Calculated properties

formula  symmetry  case  theory  remark  ω_max(Γ) [cm-1]
SnZnSe2  R3m  at 2 GPa  PET-OMat-S+D3(BJ) (machine-learned potential)  without LO-TO splitting  244